First-principles data

MEAM (force field) run on Co3NiAl3 (R3m, rhombohedral) (remark: doubtful: it relaxed to a cell whose proportions differ from the given one's by over 8%) finished: shear modulus (Hill average) = 51.99 GPa, Young's modulus (Hill average) = 139.9 GPa, elastic constant C11 = 234.7 GPa, elastic constant C12 = 114.8 GPa, elastic constant C13 = 137.2 GPa, elastic constant C33 = 150.8 GPa
MACE-MPA-0 (machine-learned potential) run on Ga8N3P3Sb2 (Cm, monoclinic) finished: shear modulus (Hill average) = 24.78 GPa, Young's modulus (Hill average) = 62.08 GPa, Poisson's ratio (Hill average) = 0.253
MACE-MPA-0 (machine-learned potential) run on Sc6HfTi3N8 (Cm, monoclinic) finished: shear modulus (Hill average) = 73.76 GPa, Young's modulus (Hill average) = 192.1 GPa, highest zone-centre vibration of the computed cell = 581.1 cm⁻¹, energy of mixing from Sc3Hf2N4 and Sc3Ti2N4 in the R-3m structure = 3.008 meV/atom, Poisson's ratio (Hill average) = 0.302, longitudinal speed of sound in a polycrystal = 7.008 km/s
PET-MAD-S 1.6 (machine-learned potential) run on Li2MgZrSeS3 (Pm, monoclinic) finished: shear modulus (Hill average) = 34.23 GPa, Young's modulus (Hill average) = 84.28 GPa, highest zone-centre vibration of the computed cell = 355.1 cm⁻¹, energy of mixing from Li2MgZrSe4 and Li2MgZrS4 in the P2/m structure = 9.336 meV/atom, Poisson's ratio (Hill average) = 0.231, longitudinal speed of sound in a polycrystal = 5.362 km/s
PET-OMAD-S+D3(BJ) (machine-learned potential) run on Cu2CdGeS3Te (Cm, monoclinic) finished: shear modulus (Hill average) = 23.52 GPa, Young's modulus (Hill average) = 63.82 GPa, Poisson's ratio (Hill average) = 0.357, longitudinal speed of sound in a polycrystal = 4.413 km/s, transverse speed of sound in a polycrystal = 2.082 km/s, elastic Debye temperature = 254.9 K
PET-MAD-S 1.6 (machine-learned potential) run on NbPb2 (Fddd, orthorhombic) finished: shear modulus (Hill average) = 41.76 GPa, Young's modulus (Hill average) = 107.0 GPa, Poisson's ratio (Hill average) = 0.281, longitudinal speed of sound in a polycrystal = 3.442 km/s, transverse speed of sound in a polycrystal = 1.899 km/s, elastic Debye temperature = 217.7 K
PET-OMAD-S (machine-learned potential) run on Y2HfGa2 (P4/mbm, tetragonal) finished: shear modulus (Hill average) = 38.63 GPa, Young's modulus (Hill average) = 98.21 GPa, elastic constant C11 = 111.1 GPa, elastic constant C12 = 60.58 GPa, elastic constant C13 = 49.60 GPa, elastic constant C33 = 104.2 GPa
MACE-MPA-0 (machine-learned potential) run on AlIn2GaN4 (I-4, tetragonal) finished: shear modulus (Hill average) = 67.54 GPa, Young's modulus (Hill average) = 174.0 GPa, energy of mixing from In3GaN4 and Al3GaN4 in the I-42m structure = 2.783 meV/atom, Poisson's ratio (Hill average) = 0.288, Vickers hardness (empirical estimate) = 10.20 GPa, longitudinal speed of sound in a polycrystal = 6.164 km/s
PET-OMat-S (machine-learned potential) run on ordered RhIn0.2Al0.8 (P4/mmm, tetragonal) finished: shear modulus (Hill average) = 83.63 GPa, Young's modulus (Hill average) = 216.5 GPa, elastic constant C11 = 307.7 GPa, elastic constant C12 = 99.42 GPa, elastic constant C13 = 128.8 GPa, elastic constant C33 = 249.7 GPa
DFT (LDA) run on AgZnAsO4 (I-4, tetragonal) (remark: doubtful: it relaxed to a cell whose proportions differ from the given one's by over 8%) finished: shear modulus (Hill average) = 10.08 GPa, Young's modulus (Hill average) = 28.00 GPa, elastic constant C11 = 88.04 GPa, elastic constant C12 = 72.03 GPa, elastic constant C13 = 47.92 GPa, elastic constant C33 = 34.02 GPa
PET-OMat-S (machine-learned potential) run on ordered Ta0.75Nb0.25B (Pm-3m, cubic) finished: shear modulus (Hill average) = 148.1 GPa, Young's modulus (Hill average) = 368.9 GPa, highest zone-centre vibration of the computed cell = 602.8 cm⁻¹, energy of mixing from TaB and NbB in the Fm-3m structure = -0.247 meV/atom, Poisson's ratio (Hill average) = 0.245, longitudinal speed of sound in a polycrystal = 6.165 km/s
DFT (LDA) run on HfZr2S6 (P-31m, trigonal) finished: shear modulus (Hill average) = 33.77 GPa, Young's modulus (Hill average) = 81.89 GPa, elastic constant C11 = 153.0 GPa, elastic constant C12 = 32.05 GPa, elastic constant C13 = 12.04 GPa, elastic constant C33 = 59.37 GPa